Computed values

diffusion of the Ta vacancy along the (0001) twin boundary in WC-type TaN by PBEsol (remark: not checked against measurements) => segregation energy of the defect from the TaN lattice interior (negative = trapped at the boundary) -1.10 eV